Simulation summary

We ran HSE06 on NbVCrN3 (I4mm, No. 107) (on the lattice of CrTiNbN3) (remark: doubtful) and found that its magnetic moment is 0.22 Bohr magnetons per atom.

We ran vdW-DF-cx on CrSnInCl6 (P3, No. 143) (+3% shear strain between [1-100] and [11-20]) and found that its magnetic moment is 0.33 Bohr magnetons per atom.